Computed values

| formula | space group | theory | result |
|---|---|---|---|
| DyCu2Pb | Fm-3m | r2SCAN meta-GGA | bulk modulus 69 GPa |
| LiAg3HfTe4 | P-43m | DFT (PBEsol) | elastic constant C44 10.41 GPa; Poisson's ratio (Hill average) 0.343; longitudinal speed of sound in a polycrystal 2.747 km/s; transverse speed of sound in a polycrystal 1.344 km/s; elastic Debye temperature 146.4 K |